Calculated properties

crystal; symmetry; system; method; remark; ΔHf [eV/atom]
Sc5Rh4Cu; P4/mmm; -; DFT (LDA); doubtful: it includes the strain energy of another functional's geometry; -0.89
Ag2Al2STe3; Pc; ordered P1 structure with 42% unlike-atom pairs; PBEsol+D3(BJ); doubtful: it includes the strain energy of another functional's geometry; -0.29